Computed values

- adsorbate-free Rh(111), surface Rh atom (bonded to 9 Rh, and to S of the adsorbate; 0.1 Å above the adsorbate-free surface's top heavy atom) beside reacted H2S (split into S (on Rh) and 2 × H (on Rh)), coverage 1.01 per nm²: r2SCAN ΔSCF on r2SCAN+rVV10 geometries (remark: other products may be lower) BE(Rh 3d5/2) relative to the Fermi edge with single-line experimental calibration 307.15 eV, Rh 3d5/2 CLS relative to the substrate component -0.07 eV, initial-state component of the Rh 3d5/2 binding energy shift with respect to the substrate line -0.24 eV, final-state relaxation term in BE(Rh 3d5/2) − BE(substrate Rh 3d5/2) 0.17 eV